Computed values

[DFT-HSE06] V_N–2F complex near the Si2N2O/Si(001) interface, in the silicon, 0.2 Å away from interface 1 (remark: one site in one model; not checked against measurements): binding energy (positive if bound) relative to 2 separate atoms of interstitial F 3.3 Å into the amorphous Si2N2O (Fermi level at the CBM of Si) = 3.04 eV